Calculations on an H on metal at an O vacancy holding one H (charge -1; with two electrons trapped on metals) in a-In–Ga–Zn–O with cation ratio In:Ga:Zn = 1:1:4 with HSE06 on r²SCAN geometries (remark: such values missed their lab check, which had only other elements; a learned potential made the glass; most sites may ionize in a larger cell; some sites include a lasting rearrangement of the glass; most sites are probably less stable than at charge +1) yield a magnitude of the ²H NQCC C_Q, 22-site average of 0.062 MHz, a magnitude of the ²H NQCC C_Q, lowest of 22 sites of 0.034 MHz, a largest absolute ²H quadrupole coupling constant C_Q among 22 sites of 0.086 MHz, a spread (1 s.d.) in the absolute value of the nuclear quadrupole coupling constant C_Q of ²H among 22 sites of 0.015 MHz, a site-averaged ²H quadrupolar coupling magnitude abs(C_Q) over 5 sites bonded to 1 Ga and 1 Zn of 0.067 MHz and a site-averaged ²H quadrupolar coupling magnitude abs(C_Q) over 3 sites bonded to 1 In and 1 Zn of 0.054 MHz.

Calculations on an H on metal at an O vacancy holding one H (charge +1) in a-In–Ga–Zn–O with cation ratio In:Ga:Zn = 5:1:6 with LAK on r²SCAN geometries (remark: such values missed their lab check, which had only other elements; a learned potential made the glass; some sites include a lasting rearrangement of the glass) yield a site-averaged ²H quadrupolar coupling magnitude abs(C_Q) over 6 sites bonded to 1 In and 1 Zn of 0.049 MHz.

With DFT-r2SCAN, we obtain for a hydroxyl's H at interstitial H (charge -1; with two electrons trapped on metals) in amorphous Ga-Zn oxide (Ga:Zn = 1:1) (remark: such values missed their lab check, which had only other elements; a learned potential made the glass; some sites may ionize in a larger cell; most sites include a lasting rearrangement of the glass) a site-averaged ²H quadrupolar coupling magnitude abs(C_Q) over 6 sites with the host O bonded to 2 Zn of 0.264 MHz and a site-averaged ²H quadrupolar coupling magnitude abs(C_Q) over 6 sites with the host O bonded to 3 Zn of 0.206 MHz.

With DFT-r2SCAN, we obtain for an H on metal at interstitial H (charge -1) in a-In–Ga–Zn–O with cation ratio In:Ga:Zn = 2:3:1 (remark: such values missed their lab check, which had only other elements; a learned potential made the glass; some sites aren't minima in HSE06; some sites include a lasting rearrangement of the glass; most sites probably have a lower form) a magnitude of the ²H NQCC C_Q, 32-site average of 0.062 MHz, a magnitude of the ²H NQCC C_Q, lowest of 32 sites of 0.028 MHz, a largest absolute ²H quadrupole coupling constant C_Q among 32 sites of 0.096 MHz, a spread (1 s.d.) in the absolute value of the nuclear quadrupole coupling constant C_Q of ²H among 32 sites of 0.018 MHz, a magnitude of the ²H quadrupole coupling constant C_Q (e²qQ/h), mean of 3 sites bonded to 1 Ga of 0.079 MHz and a site-averaged ²H quadrupolar coupling magnitude abs(C_Q) over 5 sites bonded to 1 Ga and 1 Zn of 0.074 MHz.